single Fe atom on free-standing ML 1T-TiS$_{2}$ with a top-bottom S vacancy pair at the shortest possible separation (most stable binding configuration) was studied in r2SCAN+rVV10, where its d$_{⊥}$ from the sheet mid-plane equals 1.53 angstrom, its atoms-in-molecules (AIM) charge on Fe equals 0.51 e, its Hirshfeld atomic spin moment, Fe equals 2.43 μ_B, its spin moment of the whole cell (N↑ − N↓) equals 2.01 μ_B, its shortest Fe–S interatomic distance equals 2.12 angstrom and its shortest Fe–Ti interatomic distance equals 2.56 angstrom.

a single Ti atom adsorbed on a free-standing 1H-MoS$_{2}$ monolayer containing one substitutional Nb at one Mo site (at the energy maximum along the penetration reaction coordinate) was studied in r2SCAN+rVV10, where its d$_{⊥}$ from the sheet mid-plane equals 0.51 angstrom, its atoms-in-molecules (AIM) charge on Ti equals 1.46 e, its Hirshfeld atomic spin moment, Ti equals 0.34 μ_B, its spin moment of the whole cell (N↑ − N↓) equals 1 μ_B, its shortest Ti–S interatomic distance equals 2.19 angstrom and its shortest Ti–Mo interatomic distance equals 2.41 angstrom.

a single Mn adatom on suspended graphene containing a H-passivated divacancy, one H on each of its 4 edge atoms (at the energy maximum along the penetration reaction coordinate) was studied in r2SCAN+rVV10, where its d$_{⊥}$ from the sheet mid-plane equals 1.04 angstrom, its atoms-in-molecules (AIM) charge on Mn equals 1.07 e, its Hirshfeld atomic spin moment, Mn equals 3.69 μ_B, its spin moment of the whole cell (N↑ − N↓) equals 3 μ_B, its shortest Mn–H interatomic distance equals 1.83 angstrom and its shortest Mn–C interatomic distance equals 1.97 angstrom.

Within r2SCAN+rVV10, one Cr atom on free-standing graphene with a divacancy whose 4 rim atoms are replaced by N (where it lands) (remark: this method missed its lab check) is found to have a d$_{⊥}$ from the sheet mid-plane of 0.00 angstrom.

Within r2SCAN+rVV10, a single Cr atom adsorbed on a free-standing 1H-MoS$_{2}$ monolayer containing one substitutional Re at one Mo site (at the energy maximum along the penetration reaction coordinate) (remark: the top is a crossing of two electronic states) is found to have a d$_{⊥}$ from the sheet mid-plane of 0.05 angstrom, an atoms-in-molecules (AIM) charge on Cr of 0.96 e, a Hirshfeld atomic spin moment, Cr of 0.69 μ_B, a spin moment of the whole cell (N↑ − N↓) of 1 μ_B, a shortest Cr–Re interatomic distance of 2.29 angstrom and a shortest Cr–Mo interatomic distance of 2.29 angstrom.

single Mo adatom on a free-standing pristine 1H-MoS$_{2}$ monolayer (at its final position after adsorption) was studied in r2SCAN+rVV10 (remark: this method missed its lab check), where its d$_{⊥}$ from the sheet mid-plane equals 2.78 angstrom.

Within r2SCAN+rVV10, single Mo atom on freestanding 1H-WS$_{2}$ monolayer with two adjacent S column vacancies (four S atoms missing) (at the energy maximum along the penetration reaction coordinate) is found to have a d$_{⊥}$ from the sheet mid-plane of 0.63 angstrom, an atoms-in-molecules (AIM) charge on Mo of 0.32 e, a Hirshfeld atomic spin moment, Mo of 0.00 μ_B, a spin moment of the whole cell (N↑ − N↓) of 0 μ_B, a shortest Mo–W interatomic distance of 2.32 angstrom and a shortest Mo–S interatomic distance of 2.60 angstrom.

one nickel atom on an unsupported, defect-free monolayer of 1T-ZrS$_{2}$ (at the energy maximum along the penetration reaction coordinate) was studied in r2SCAN+rVV10, where its d$_{⊥}$ from the sheet mid-plane equals 0.35 angstrom, its atoms-in-molecules (AIM) charge on Ni equals 0.07 e, its Hirshfeld atomic spin moment, Ni equals 0.00 μ_B, its spin moment of the whole cell (N↑ − N↓) equals 0 μ_B, its shortest Ni–S interatomic distance equals 2.12 angstrom and its shortest Ni–Zr interatomic distance equals 2.42 angstrom.

one Cu atom on free-standing monolayer 1T-ZrS2 with two S vacancies, one in each face and as close as they can be (at the transition state for passing through) was studied in r2SCAN+rVV10, where its d$_{⊥}$ from the sheet mid-plane equals 0.44 angstrom, its atoms-in-molecules (AIM) charge on Cu equals -0.42 e, its Hirshfeld atomic spin moment, Cu equals 0.01 μ_B, its spin moment of the whole cell (N↑ − N↓) equals 1 μ_B, its shortest Cu–Zr interatomic distance equals 2.55 angstrom and its E$_{def}$ of the sheet equals 0.13 eV.

Within r2SCAN+rVV10, one Sb atom on suspended graphene bearing a triple-vacancy defect (at its final position after adsorption) (remark: this method missed its lab check) is found to have a d$_{⊥}$ from the sheet mid-plane of 1.19 angstrom.

Within r2SCAN+rVV10, single Sn atom on freestanding graphene with a H-terminated four-atom hole (one C and its three neighbours), one H on each of 6 rim atoms (at the energy maximum along the penetration reaction coordinate) is found to have a d$_{⊥}$ from the sheet mid-plane of 0.19 angstrom, an atoms-in-molecules (AIM) charge on Sn of 0.97 e, a Hirshfeld atomic spin moment, Sn of 0.00 μ_B, a spin moment of the whole cell (N↑ − N↓) of 0 μ_B, a shortest Sn–C interatomic distance of 2.21 angstrom and an E$_{def}$ of the sheet of 3.06 eV.

one Hf atom on free-standing graphene with a divacancy whose 4 rim atoms each carry one H (at its deepest site) was studied in r2SCAN+rVV10 (remark: a lower state that displaces an atom of the sheet isn't counted), where its d$_{⊥}$ from the sheet mid-plane equals 0.85 angstrom, its atoms-in-molecules (AIM) charge on Hf equals 1.85 e, its Hirshfeld atomic spin moment, Hf equals 0.00 μ_B, its spin moment of the whole cell (N↑ − N↓) equals 0 μ_B and its shortest Hf–C interatomic distance equals 2.23 angstrom.

one Re atom on free-standing monolayer h-BN with a four-atom hole (one B and its three neighbours) (where it lands) was studied in r2SCAN+rVV10 (remark: this method missed its lab check), where its d$_{⊥}$ from the sheet mid-plane equals 0.26 angstrom.

a single Ga atom on free-standing graphene with a divacancy, 4 rim atoms replaced by N and O in turn (at the energy maximum along the penetration reaction coordinate) was studied in r2SCAN+rVV10, where its d$_{⊥}$ from the sheet mid-plane equals 0.00 angstrom, its atoms-in-molecules (AIM) charge on Ga equals 1.77 e, its Hirshfeld atomic spin moment, Ga equals 0.00 μ_B, its spin moment of the whole cell (N↑ − N↓) equals 0 μ_B, its shortest Ga–N interatomic distance equals 1.84 angstrom and its shortest Ga–O interatomic distance equals 1.94 angstrom.

Within r2SCAN+rVV10, isolated iron atom on a free-standing hexagonal BN monolayer with a single boron vacancy (at its final position after adsorption) (remark: this method missed its lab check) is found to have a d$_{⊥}$ from the sheet mid-plane of 1.07 angstrom.

Within r2SCAN+rVV10, one potassium atom on an unsupported, defect-free monolayer of 1T-ZrS$_{2}$ (at its final position after adsorption) (remark: this method missed its lab check) is found to have a d$_{⊥}$ from the sheet mid-plane of 3.71 angstrom.